Computed values

Crystal & Space group & Case & Method & Remark & Electron affinity [eV] \\
\hline
As5 P1 & Aem2, orthorhombic & 2D sheet, 1 layer & HSEsol & doubtful & 3.64 \\